With DFT (PBEsol), we obtain for V2Au6AlC (space group P2/m) (compare: mixture) a volume in PBEsol of 14.90 Å³ per atom and a formation energy in PBEsol of -0.267 eV per atom.

With DFT (PBE), we obtain for hexagonal Au2Th2BaSi4 (space group P-6m2) a volume of 23.4 Å³/atom.

With r2SCAN+rVV10, we obtain for V_Cl^0 in cubic InTl3Cl4 (space group Im-3m) a change of the net moment by a vacancy of 0.00 μB.

With r2SCAN meta-GGA, we obtain for Ni3Si5As (space group Imm2) a volume of 13.7 Å³/atom.

With r2SCAN meta-GGA, we obtain for Np2NiC2 (space group I4/mmm) a volume of 15.2 Å³/atom.

Calculations on cubic HfSr2SiO6 (space group Fm-3m) with HISS yield a calculated band gap by HISS of 6.89 eV and a calculated excess of the least direct gap over the band gap by HISS of 0.00 eV.

With VASP (mBJ), we obtain for GaInSb2 at −2% strain a radiative coefficient B of 0.672 10⁻¹⁰ cm³/s, a log10 of the direct electron Auger coefficient Cn of -26.62 cm⁶/s and a height of the lowest X or L valley of 0.247 eV.

With PBE electron-phonon scattering with PBE bands corrected to HSE06, in an energy-diffusion equation, we obtain for 2H-GaN (thickness 10 µm, doping 7e15 cm⁻³) an electrons' drift velocity at breakdown of 1.07 10⁷ cm/s.

With VASP (PBEsol with hybrid band edges), we obtain for CuScO2, doped with 10^19.85 cm⁻³ Mg, grown at 835 °C with anion share 1 and copper share 0 a log10 of the holes per cm³ of 16.36 and a supersaturation of -0.289 eV.

With RPBE, we obtain for the (102) surface of LiThPbSb (space group P4/nmm) an adsorption energy of N by RPBE of -1.72 eV.

With r2SCAN+rVV10, we obtain for orthorhombic Ba4O3I2 (space group C222) a density of 5.15 g/cm³, an energy above competing phases of 50 meV/atom and a cohesive energy of 4.87 eV/atom.

Calculations on tetragonal Rh2YGe2 (space group I4/mmm) with r2SCAN meta-GGA yield a magnetic moment of 0.00 μB/atom.

Calculations on monoclinic Sn17BSe35F (space group Cm) with r2SCAN+rVV10 yield a magnetic moment of 0.00 μB/atom.

Calculations on monoclinic AlInS3 (space group Cc) with DD-r2SCANH with spin-orbit coupling yield an excess of the least direct gap over the band gap by DD-r2SCANH of 0.02 eV.

With HSE (33% exact exchange) defect energies in mass action, we obtain for SnSe with 10^18.55 sodium dopant atoms per cubic centimetre, synthesized at 300 °C with the anion share set to 1 a log10 of the holes per cm³ of 18.56, a log10 of the compensating charge per cm³ of 12.57, a log10 of the solubility per cm³ of 18.76 and a supersaturation of -0.0480 eV.

Calculations on rhombohedral PbSnB2O6 (space group R-3) with r2SCAN+rVV10 yield a density of 6.15 g/cm³, an energy above competing phases of 10 meV/atom and a cohesive energy of 5.82 eV/atom.

With our DFT code (LDA), we obtain for Ca on 2-plane ZnS on GaP(110) an electron barrier of 1.25 eV, a log10 of the density of mid-gap states of 13.23 per eV and cm², a work of separation of 1.34 J/m² and a pinning slope S of 0.27.

Calculations on osmium (0001) held at 250 °C under a pressure of 100 Pa with VASP (RPBE) yield a lowest exchange energy with the second layer of 0.00 eV, a barrier of O + H of 1.48 eV, a barrier of OH + H of 0.95 eV and a log10 of the cleaning time in seconds of 2.86.

Calculations on Ru: the Ru(0001) surface with 1 Cu, 1 O and 1 H added, structure 2a8e36 with r2SCAN meta-GGA yield an energy from the start of -0.81 eV.

Calculations on the (10-2) face of monoclinic Zr2Hf (space group Cm) with r2SCAN meta-GGA yield a surface energy of 1.92 J/m2.

With PBEsol rigid separation, we obtain for TiC/HfO2(2.2 nm)/SiO2(0.4 nm) (cap plane: 1 Al, O-plane vacancies: 3, contact-plane vacancies: 4, 2nd plane: 1 N + 2 O) a work of separation of 9.52 J/m².

Calculations on SiGe grown at 400 °C with 41% Ge and Ga doping of 10^20 cm⁻³ with HSE (25% exact exchange in Si, 33% in Ge) defect energies with mass action yield a log10 of the holes per cm³ of 20.00 and a supersaturation of 0.349 eV.

With our DFT code (PBEsol), we obtain for MgO: MgO with 2 B and 1 N added, and 1 Mg and 1 O removed, in charge state +1, structure 141d32 an energy from the start of -5.52 eV.

Calculations on NbN on nitride planes Al·Al·Al·Al·Al·Al on GaN at −2.4% strain, In in channel plane 2 with our DFT code (LDA) (remark: planes in order from the GaN) yield a sheet density of 10.5 10¹²/cm², a mean barrier height of 1.95 eV, a least buckling of a nitride plane of 0.59 Å, a depth of the electron gas of 3.51 Å and a subband splitting of 1.08 eV.

With VASP (RPBE), we obtain for Pt/Rh/Ir(111) at +1.5% strain a d-band centre of -2.21 eV, a lowest exchange energy with the second layer of 0.41 eV, a height of OH above the scaling line of 0.14 eV and an overpotential of oxygen reduction of 0.524 V.

With DFT (PBE), we obtain for Y2Co (space group I4/mcm) a density of 5.60 g/cm³, an energy above competing phases of 75 meV/atom, a cohesive energy of 4.56 eV/atom and a states at Fermi level of 1.42 per eV per atom.

With r2SCAN+rVV10, we obtain for B2 PdZr a calculated band gap of 0.00 eV.

Calculations on orthorhombic SrLiBr2Cl (space group Pnma) with an estimate of Eu²⁺'s light (r2SCAN+U ΔSCF and a learned potential's force constants, scaled to measurement) yield an estimated energy of Eu²⁺'s 5d-4f emission of 3.02 eV.

Calculations on trigonal AgNiSb2 (space group P-3m1) with r2SCAN meta-GGA yield a formation energy of -0.10 eV/atom.

Calculations on threefold vacancy beside two Ti in HfO2 at Δμ(O) = −4.15 eV with VASP (PBEsol, Makov-Payne) (remark: Fermi level 2 eV below the conduction edge) yield a formation energy of 0.553 eV.

Calculations on tetragonal MgCa2H6 (space group I4/mmm) with DFT (PBEsol) yield a density of 1.92 g/cm³.

Calculations on Ca2GaTaO6 (space group P21/c) with r2SCAN meta-GGA yield a shear modulus of 97 GPa and a Young's modulus of 248 GPa.